Computed values

r²SCAN+rVV10 run on trigonal cesium rubidium gold sulfide CsRb3Au6S5 (space group P31m) finished: hole mass (in the ab plane) = 4.5 m_e, hole mass (along c) = 8.9 m_e
r2SCAN run on monoclinic sodium promethium yttrium sulfide Na2PmYS4 (space group P2/m) finished: hole mass (at 5° from the normal to the ab plane) = 1.4 m_e, hole mass (across that direction) = 1.2 m_e
r2SCAN run on Cs2Mg(SeO4)2·6H2O Tutton's salt finished: hole mass (along b) = 21 m_e, hole mass (at 13° from the normal to the bc plane) = 27 m_e
r²SCAN+rVV10 run on orthorhombic barium tin telluride Ba5Sn2Te2 (space group Cmce) finished: hole mass (along c) = 0.35 m_e, hole mass (along b) = 0.36 m_e
r²SCAN+U run on orthorhombic BiMnO3 (bismuth manganite) (space group Pnma) finished: hole mass (along c) = 1.2 m_e, hole mass (along a) = 1.8 m_e, hole mass (along b) = 2.7 m_e
r²SCAN+U run on orthorhombic thallium magnesium chromium fluoride TlMgCrF6 (space group Ima2) finished: hole mass (along a) = 9.9 m_e
r²SCAN+rVV10 run on rhombohedral copper tin chloride Cu2SnCl6 (space group R-3) finished: hole mass (in the ab plane) = 3.2 m_e, hole mass (along c) = 42 m_e
r2SCAN run on orthorhombic KCdPO4 (space group Cmcm) finished: hole mass (along c) = 1.6 m_e, hole mass (along b) = 1.9 m_e, hole mass (along a) = 4.1 m_e
r²SCAN+U run on orthorhombic cesium cobalt palladium fluoride CsCoPdF6 (space group Imma) finished: hole mass (along b) = 1.2 m_e, hole mass (along c) = 16 m_e, hole mass (along a) = 33 m_e
r²SCAN+rVV10 run on orthorhombic PuICl2 (space group Cmcm) finished: hole mass (along a) = 3.2 m_e, hole mass (along c) = 8.1 m_e, hole mass (along b) = 8.3 m_e
r2SCAN run on trigonal Tl3Bi(PO4)2 (space group P-3m1) finished: hole mass (in the ab plane) = 2.0 m_e, hole mass (along c) = 2.0 m_e
r²SCAN+rVV10 run on monoclinic Pb2GeS4 (space group P21/c) finished: hole mass (at 3° from [10−1]) = 0.58 m_e, hole mass (along b) = 1.0 m_e, hole mass (at 22° from [101]) = 2.8 m_e
r2SCAN run on monoclinic BaPd(NO2)4·H2O (space group P21/c) finished: hole mass (along b) = 5.5 m_e, hole mass (at 2° from c) = 13 m_e, hole mass (at 2° from the normal to the bc plane) = 36 m_e
r2SCAN run on orthorhombic Na15SnGe8P (space group Cmcm) finished: hole mass (along c) = 0.11 m_e, hole mass (along a) = 2.4 m_e, hole mass (along b) = 3.2 m_e
r2SCAN run on monoclinic lithium palladium rhodium oxide Li2PdRh2O6 (space group C2/m) finished: hole mass (at 2° from the normal to the bc plane) = 4.7 m_e, hole mass (along b) = 9.1 m_e, hole mass (at 2° from c) = 12 m_e
r²SCAN+rVV10 run on monoclinic N2O4 (nitrogen tetroxide) (space group P21/c) finished: hole mass (at 7° from a) = 0.55 m_e, hole mass (at 7° from the normal to the ab plane) = 6.9 m_e, hole mass (along b) = 15 m_e
r²SCAN+U run on orthorhombic V(OH)F (space group P212121) finished: hole mass (along c) = 21 m_e
r²SCAN+U run on triclinic cadmium iron neptunium oxide Cd2FeNpO6 (space group P-1) finished: hole mass (at 15° from [110]) = 2.5 m_e, hole mass (at 16° from [101]) = 5.4 m_e, hole mass (along [011]) = 13 m_e
r²SCAN+rVV10 run on RbOsH2Cl8 (space group P-1) finished: hole mass (at 19° from a) = 5.1 m_e, hole mass (at 25° from [10−1]) = 9.6 m_e, hole mass (at 11° from the normal to the ac plane) = 18 m_e
r²SCAN+rVV10 run on monoclinic cesium titanium selenide Cs2TiSe3 (space group C2/m) finished: hole mass (at 12° from a) = 2.9 m_e, hole mass (at 12° from the normal to the ab plane) = 7.8 m_e, hole mass (along b) = 11 m_e
r2SCAN run on monoclinic PuB4O8 (space group C2/c) finished: hole mass (at 2° from c) = 4.2 m_e, hole mass (along b) = 9.0 m_e, hole mass (at 2° from the normal to the bc plane) = 31 m_e
r²SCAN+U run on monoclinic Na3Mn(CO3)(PO4) (sodium manganese carbonophosphate) (space group P21/m) finished: hole mass (along b) = 35 m_e
r2SCAN run on rhombohedral Si19Te8 (space group R3c) finished: hole mass (in the ab plane) = 0.94 m_e, hole mass (along c) = 2.3 m_e
r2SCAN run on tetragonal K2C2 (potassium carbide) (space group I41/acd) finished: hole mass (in the ab plane) = 9.2 m_e, hole mass (along c) = 7.0 m_e
r2SCAN run on orthorhombic francium copper gallium fluoride FrCuGaF6 (space group Imma) finished: hole mass (along c) = 16 m_e, hole mass (along b) = 18 m_e
r2SCAN run on hexagonal RbGe3NbO9 (space group P-6c2) finished: hole mass (in the ab plane) = 14 m_e, hole mass (along c) = 1.4 m_e
r²SCAN+rVV10 run on monoclinic MnAs2Te4 (space group C2/m) finished: hole mass (along b) = 0.66 m_e, hole mass (at 18° from a) = 0.79 m_e, hole mass (at 18° from the normal to the ab plane) = 1.6 m_e
r2SCAN run on triclinic BaCdAs2O7 (space group P-1) finished: hole mass (at 5° from a) = 1.0 m_e, hole mass (at 5° from the normal to the ab plane) = 12 m_e, hole mass (at 7° from b) = 23 m_e
r2SCAN run on monoclinic CaTa2O3(PO4)2 (space group C2/c) finished: hole mass (at 20° from [10−1]) = 2.6 m_e, hole mass (at 32° from [101]) = 5.3 m_e, hole mass (along b) = 9.5 m_e
r2SCAN run on tetragonal Nb4Rh5Bi5 intermetallic (space group I-4) finished: hole mass (in the ab plane) = 2.8 m_e, hole mass (along c) = 0.72 m_e
r²SCAN+U run on triclinic Co2P2O7 (cobalt(II) pyrophosphate) (space group P-1) finished: hole mass (at 27° from b) = 5.4 m_e, hole mass (at 37° from the normal to the bc plane) = 7.4 m_e, hole mass (at 47° from a) = 16 m_e
r²SCAN+rVV10 run on orthorhombic Ag2ZnI4 (silver tetraiodozincate) (space group Pmn21) finished: hole mass (along a) = 0.79 m_e, hole mass (along c) = 1.9 m_e, hole mass (along b) = 2.1 m_e